amorphous Sn80Ga20 oxide was studied in r2SCAN+rVV10 (remark: a learned potential made the glass), where its electronic dielectric constant equals 4.24 and its static dielectric constant equals 14.5.

Within r2SCAN+rVV10, Si$_{58}$H$_{42}$ glass (1.776 g/cm3) (remark: a learned potential made the glass) is found to have an electronic dielectric constant of 8.12 and a static dielectric constant of 9.63.

Within r2SCAN+rVV10, 46.8ZnO·36.3SnO$_{2}$·11.1Al$_{2}$O$_{3}$·5.8Ga$_{2}$O$_{3}$ glass (remark: a learned potential made the glass) is found to have an electronic dielectric constant of 3.83 and a static dielectric constant of 13.1.

33.3La$_{2}$O$_{3}$·66.7TiO$_{2}$ glass was studied in r2SCAN+rVV10 (remark: a learned potential made the glass), where its electronic dielectric constant equals 4.54 and its static dielectric constant equals 24.5.

Si$_{0.63}$Y$_{0.25}$Al$_{0.12}$O$_{1.253}$N$_{0.374}$ glass was studied in r2SCAN+rVV10 (remark: a learned potential made the glass), where its electronic dielectric constant equals 3.13 and its static dielectric constant equals 9.16.

Within r2SCAN+rVV10, amorphous Zr51Ti49 oxide (remark: a learned potential made the glass) is found to have an electronic dielectric constant of 5.19 and a static dielectric constant of 27.2.

69.9HfO$_{2}$·20.5La$_{2}$O$_{3}$·9.6SrO glass was studied in r2SCAN+rVV10 (remark: a learned potential made the glass), where its electronic dielectric constant equals 4.17 and its static dielectric constant equals 22.3.

amorphous In54Sn46 oxide was studied in r2SCAN+rVV10 (remark: a learned potential made the glass), where its electronic dielectric constant equals 4.39 and its static dielectric constant equals 17.4.